We ran LAK on neutral Ag on the Mg site (Ag_{Mg}) (next to 6 Ag and 2 Mg) in Mg4Ag3 (space group R-3) (in the silver-rich limit, using a cell of 28 atoms) (remark: doubtful: it includes the strain energy of another functional's geometry) and found that its formation energy E_f is 0.04 eV.

When neutral S on the Bi site (S_{Bi}) in YTl2BiS4 (space group P2/m) (32-atom cell, μi = μi(pure element)) is calculated with r2SCAN+rVV10, the formation energy E_f is 2.83 eV.

We ran SevenNet-l3i5 (machine-learned potential) on neutral Rh on the W site (Rh_{W}) in WMoRh2Co4 (space group Amm2) (32-atom cell, μi = μi(pure element)) and found that its formation energy E_f is 0.68 eV.

We ran PET-OMAD-S (machine-learned potential) on a neutral vacant N site (Va_{N}) (site 1 of 7) in Y2Sc4InN7 (space group Imm2) (28-atom cell, μi = μi(pure element)) and found that its formation energy E_f is 2.48 eV.

We ran r2SCAN+SOC on a neutral vacant La site (Va_{La}) (14-fold site) in La5Ag2Sn (space group I4/mcm) (32-atom cell, μi = μi(pure element)) (remark: doubtful: it includes the strain energy of another functional's geometry) and found that its formation energy E_f is 1.29 eV.

We ran LAK on a neutral vacant Ge site (Va_{Ge}) (site 7 of 7) in Sn5Ge7 (space group P3m1) (in the tin-rich limit, using a cell of 36 atoms) (remark: doubtful: it includes the strain energy of another functional's geometry) and found that its formation energy E_f is 1.82 eV.

We ran PBEsol+D3(BJ) on a neutral Cl-on-Br antisite (site 1 of 2) in InClBr2 (space group C2) (32-atom cell, from the pure elements) (remark: doubtful: it includes the strain energy of another functional's geometry) and found that its formation energy E_f is -0.14 eV.

When the neutral Mg self-interstitial (Mg_{i}) in Mg3ZnSn2O8 (space group Imm2) (28-atom cell, μi = μi(pure element)) is calculated with r2SCAN+D3(BJ)-ATM, the formation energy E_f is 2.06 eV.